{"formula": "Mg(011̄2) surface", "sg": "P6₃/mmc", "case": "slab thickness 16.9 Å, stepped cleavage surface, lateral cell dimensions 3.17 × 15.06 Å, Mg at depth 1.13 Å from the uppermost atom", "xc": "DFT-r2SCAN", "nearest-neighbor Mg-Mg distance [Å]": 3.085}